First-principles data

Within DFT-r2SCAN, K_Sr in SrPd2Ge2 (space group I4/mmm, No. 139) (1 in 5) is found to have a density of electronic states g(E) within roughly 0.4 eV on either side of the Fermi level of 0.503 states/eV per atom.
Within DFT-r2SCAN, the RbK2Bi(11-20) surface (space group P-6m2, No. 187) (12.4 Å film) is found to have a specific surface energy of 0.2 J/m2.
The (010) surface of BaPd2Al5 (space group Immm) (18.3 Å film) was studied in DFT-HSE06, where its calculated energy gap equals 0.0 eV.
Within r²SCAN+D3(BJ), a two-dimensional crystal of zirconium silicon telluride (space group P4/nmm, No. 129) (1 layer) is found to have an avg. NN distance rNN of 2.777 Å, a thickness excluding van der Waals radii of 7.073 Å and a unit-cell parameter a of 3.654 Å.